Q: What does r2SCAN+U give for CaV2O5 (Cmcm) (remark: elastically unstable)?
A: The elastic constant (C44) is 48.5 GPa, the elastic constant (C55) is 66.7 GPa and the elastic constant (C66) is -12.7 GPa.

Task: estimate the DFT-HSE06 result for rhombohedral MgGe(BO3)2 (R-3).
Answer: calculated least direct gap 6.75 eV and calculated band gap with spin-orbit coupling 6.59 eV

Q: What does r2SCAN+rVV10 give for monoclinic K2UZr2Se6 (C2/m)?
A: The states at the Fermi level per eV per atom of its element (U 6d) is 0.52, the states at the Fermi level per eV per atom of its element (U 5f) is 0.42, the states at the Fermi level per eV per atom of its element (Zr 4d) is 1.07 and the states at the Fermi level per eV per atom of its element (Se 4p) is 0.088.

Task: estimate the DFT-r2SCAN result for cubic Rb4BaU3O12 (Im-3m).
Answer: field gradient Vzz (Rb) 4.56 ×10²¹ V/m², field gradient's asymmetry (Rb) 0.00, quadrupole coupling size (Rb) 14.7 MHz, highest NQR line (Rb) 7.36 MHz, field gradient Vzz (Ba) 0.00 ×10²¹ V/m² and field gradient Vzz (U) 41.7 ×10²¹ V/m²

Task: estimate the r2SCAN+rVV10 result for rhombohedral Li4PaNp3Te8 (R-3m).
Answer: volume 29.4 Å³/atom

Task: estimate the r2SCAN+rVV10 result for orthorhombic Cs2TaNiS4 (Fddd).
Answer: hole mass (along a) 4.0 m_e and hole mass (along b) 22 m_e

Q: What does DFT-HSE06 give for tetragonal Cs2MgCdBi2 (P-4m2)?
A: The calculated least direct gap is 0.53 eV and the calculated band gap with spin-orbit coupling is 0.00 eV.

Task: estimate the DFT-r2SCAN result for monoclinic Zr4N3 (C2/m).
Answer: formation energy -1.66 eV/atom

Task: estimate the DFT-r2SCAN result for orthorhombic LaY3Pt2 (Pmc21).
Answer: calculated band gap with spin-orbit coupling 0.00 eV

Task: estimate the r2SCAN+rVV10 shifted to the HSE06 gap result for C12H36Br8N6O2Pd3 (P-1).
Answer: refractive index at 589 nm (at 15° from b) 1.84, refractive index at 589 nm (at 49° from c) 1.88 and refractive index at 589 nm (at 44° from a) 1.95

Task: estimate the DFT-r2SCAN result for LiBa2Pb6 (Fm-3m).
Answer: states at the Fermi level per eV per atom of its element (Ba 5d) 0.31, states at the Fermi level per eV per atom of its element (Pb 6s) 0.022 and states at the Fermi level per eV per atom of its element (Pb 6p) 0.30

Q: What does DFT-r2SCAN give for tetragonal Ti2TaZnC (P4/mmm)?
A: The electrons per atom (filled shells, C 2p) is 3.4 and the band centre from the Fermi level (filled shells, C 2p) is -4.22 eV.